{"compound": "gas-phase dissociation AsCl2(OtBu) → AsCl2 + OtBu", "method": "r²SCAN-D4//ωB97X-D3(BJ)", "remark": "not checked against measurements", "bond dissociation energy (BDE) at 0 K [eV]": 2.94}
{"compound": "gas-phase protolysis Pt(MeCp)(CH3)3 + N2H4 → Pt(NH2NH)(MeCp)(CH3)2 + CH4", "method": "ωB97M-V//ωB97X-D3(BJ)", "remark": "this method missed its lab check on activation energies", "298 K activation enthalpy for the singlet channel measured from the separated-reactant asymptote [kJ mol⁻¹]": 178.2}
{"compound": "solid In(tBu)3", "system": "molecular crystal, SG P21/c, 4 f.u./primitive cell", "method": "rev-vdW-DF2", "⟨In–C⟩ [angstrom]": 2.258, "shortest intermolecular H···H distance [angstrom]": 2.18, "smallest intermolecular C–H separation [angstrom]": 2.81, "shortest intermolecular C···C distance [angstrom]": 3.55, "smallest intermolecular In–C separation [angstrom]": 3.30}
{"compound": "tetragonal Al3V (vanadium trialuminide)", "space_group": "I4/mmm", "system": "exchange of a host Al atom with a neighboring Al vacancy, migration path within the Al 4d sublattice of the D022 lattice, length 2.65 Å, fractional vector [-0.5, 0.5, 0]", "method": "LAK + a wind-force scattering model", "remark": "the same calculation in r2SCAN missed its lab check; the scattering model may not suit this case; may be far off, as the crystal has few carriers; its sign is often wrong in transition metals", "electron-wind coefficient K = Z*_wind ρ for current along the jump (negative for a push along the electron flow) [micro-ohm cm]": -178}